{"formula": "monoclinic hafnium oxide", "sg": "P2₁/c, monoclinic", "case": "Sr_Hf–Ta_Hf pair, ground-state structure at each charge state q", "xc": "DD-r2SCAN", "remark": "not checked against measurements", "transition level ε(−/2−) measured from the VBM [eV]": 5.45, "pressure derivative of the (-1/-2) level position above the valence-band maximum [meV/GPa]": 20, "pressure coefficient of the depth of the (-1/-2) charge transition level below the conduction band edge [meV/GPa]": -12}
{"formula": "reaction of gaseous SiH(N(CH₃)₂)3 with SiH₂Cl₂ to give SiCl(N(CH₃)₂)3 and SiH₃Cl", "xc": "ωB97M-V//ωB97X-D3(BJ)", "remark": "not checked against measurements; part of the path wasn't followed, so the barrier may be higher", "enthalpy of activation at 298 K (singlet pathway, from separated reactants) [kJ mol⁻¹]": 118.8}
{"formula": "MeOH adsorbed on hydroxylated α-Al2O3(1-102), with 4.1 terminal OH and 4.1 bridging OH per nm²", "case": "molecular adsorbate, areal density 0.82 nm⁻²", "xc": "RPBE-D3//r2SCAN+rVV10", "remark": "not checked against measurements", "E_ads (negative for stable adsorption) [eV]": -1.54}
{"formula": "Ge–Ge bond oxidation in Ge(GeH₃)(OH)₂-GeH₃ (a germanium cluster model) by H₂SO₅ in aqueous solution", "case": "+3 explicit H2O, [preassociated etchant] = 1 M, stepwise oxidation", "xc": "PBE0-D3(BJ)/SMD//B3LYP-D4", "remark": "this method missed its lab check; ωB97M-V's barriers for Ge and SiGe are far above those from measured etch rates", "activation free energy at 25 °C (largest rise from the reactants or any earlier minimum) [kJ mol⁻¹]": 88.4, "common logarithm of the transition-state theory (TST) rate per bond per second with 1 molar pre-associated etchant at 25 °C": -2.7}
{"formula": "hexagonal La2O3", "sg": "P-3m1", "case": "Hf on La's site next to Hf on La's site, charge -1, spin 1/2, about C1 symmetry, nucleus: La with 7 O at 2.31 to 2.79 Å, 3.84 Å from the atom with the most spin", "xc": "DD-PBE0 on HSE06 geometries", "remark": "this charge is never the stable one; the cell is far too small for this state", "net unpaired spin inside the atomic Voronoi polyhedron [electrons]": 0.005}
{"formula": "a-InGaZnO₄ (6.9 OH/nm²)", "case": "band of the bend of OH bonded to Ga and In (the higher in wavenumber of 2 such; one mode per cell) at the reacting site before the step O-H* + O-HfCl3* → (O)2HfCl2* + HCl (earlier: HfCl4 binds at O-H and loses Cl as HCl), 1.2 nm² per periodic cell", "xc": "PBEsol", "remark": "not checked against measurements; one small patch, and a learned potential made the glass", "per-cell infrared absorption intensity for light polarized normal to the surface [km/mol]": 8.8}
{"formula": "NbP", "sg": "I41md", "case": "free-standing 1.09 nm thick (112) film, 10 atomic layers, unlike faces with the top one Nb-terminated, with 3.4 O atoms/nm² adsorbed in an ordered layer on the top face, 300 K, current along [1-10]", "xc": "RPBE on rescaled r2SCAN geometries", "remark": "not checked against measurements", "width-normalized ballistic conductance [G₀/nm]": 2.00, "area-normalized ballistic conductance [×10¹⁵ S/m²]": 0.141, "Sharvin conductance per unit area relative to the bulk value": 2.05, "electrical conductivity normalized to the bulk value for the same constant relaxation time": 0.638}
{"formula": "aqueous [Sc(SO4)(OH)(H2O)5]", "case": "pentagonal bipyramidal, singlet, ligand bound by 1 sulfuryl O; ligand, in any protonation state: sulfate", "xc": "ωB97M-V/SMD//B3LYP-D4 with no outer waters", "Sc partial atomic charge (IAO) [e]": 1.37, "IAO-derived net charge of bound SO₄ [e]": -1.52, "mean q_IAO per H₂O ligand [e]": 0.13, "IAO charge on the hydroxide ligand [e]": -0.50, "partial charge on the most positive H atom from intrinsic atomic orbital analysis [e]": 0.434}
{"formula": "tetragonal ZrSiO₄ (zirconium silicate)", "sg": "I4₁/amd, tetragonal", "case": "point defect K_Si", "xc": "DD-RSH-CAM", "remark": "the carriers may be the host's own; a charge may not be stable", "q_max (stable charge states) [e]": 3}
{"formula": "subsurface interstitial N under the Al/Ni-terminated NiAl(110) surface", "case": "the most weakly bound atom of an adsorbed layer of 5.7 N atoms/nm² (4 per cell), with the others left on the surface, most stable site up to 2.15 Å deep", "xc": "RPBE on rescaled rev-vdW-DF2 geometries", "remark": "the same calculation in rev-vdW-DF2 missed its lab check on pure metals", "E − E(N on surface) [eV]": 0.60}
{"formula": "OH-terminated amorphous SiO₂ (4.1 OH nm⁻²)", "case": "C atom (in a molecule with no bond to the surface; bonded to H, 2 C and Hf; one of 8 alike) of intact adsorbed Hf(MeCp)2Me(OMe), adsorbed at a surface density of 0.69 × 10¹⁴ per cm²", "xc": "r2SCAN ΔSCF on r2SCAN+rVV10 geometries", "remark": "not checked against measurements; one small patch, and a learned potential made the glass; the surface is metastable, as it has a lower form", "core-level C 1s binding-energy shift (relative to C bonded to H, 2 C and Hf in gaseous Hf(MeCp)2Me(OMe), a mean over 8 such atoms) [eV]": 0.21, "initial-state part of the C 1s shift (relative to C bonded to H, 2 C and Hf in gaseous Hf(MeCp)2Me(OMe), a mean over 8 such atoms) [eV]": 0.85, "final-state (screening) part of the C 1s shift (relative to C bonded to H, 2 C and Hf in gaseous Hf(MeCp)2Me(OMe), a mean over 8 such atoms) [eV]": -0.64}
{"formula": "the aqueous equilibrium [Ce(H2O)9]⁴⁺ + Br⁻ ⇌ [CeBr(H2O)8]³⁺ + H2O", "xc": "PBE0-D3(BJ)/SMD//B3LYP-D4 with no outer waters", "remark": "the same calculation in ωB97M-V/SMD missed its lab check; the method's mean absolute error on like measurements is 10.0 log units", "log stability constant (log₁₀ K) at 25 °C": 8.6}